First-principles data

formula	symmetry	case	theory	remark	¹⁷O HFC principal value A_ii (lowest in magnitude) [MHz]	oxygen-17 hyperfine interaction tensor eigenvalue with the middle absolute value [MHz]	principal component of A(¹⁷O) with the largest absolute value [MHz]	A_iso^core(¹⁷O) [MHz]
alpha-quartz silicon dioxide	-	complex formed by a magnesium atom occupying a silicon lattice site and a sulfur atom occupying an oxygen lattice site, charge -1, spin 1/2, about C1 symmetry, nucleus: O with 2 Si at 1.61 Å, 3.04 Å from the atom with the most spin	HSE06	-	-0.17	-0.26	-12.3	3.08
α-aluminium oxide	R-3c	complex formed by a hafnium atom occupying an aluminum lattice site and a lanthanum atom occupying an aluminum lattice site, charge +2, spin 1/2, about C1 symmetry, nucleus: O with 4 Al at 1.83 to 1.97 Å, 2.73 Å from the atom with the most spin	HSE06	-	0.66	0.69	-13.8	3.83
monoclinic zirconium oxide	-	complex formed by a nitrogen atom occupying an oxygen lattice site and a nitrogen atom occupying an oxygen lattice site, charge -1, spin 1/2, on the O site with 4 Zr at a mean 2.21 Å and the O site with 4 Zr at a mean 2.21 Å, about Ci symmetry, nucleus: O with 3 Zr at 2.05 to 2.17 Å, 3.01 Å from the atom with the most spin, mean of 2 alike	HSE06	this charge is never the stable one	-0.02	0.07	-5.53	1.41
wurtzite zinc(II) oxide	-	complex formed by a lithium atom occupying a zinc lattice site and a magnesium atom occupying a zinc lattice site, charge 0, spin 1/2, about Cs symmetry, nucleus: O with 4 Zn at 1.95 to 1.99 Å, 3.05 Å from the atom with the most spin, mean of 2 alike	HSE06	-	3.88	3.96	-20.0	6.81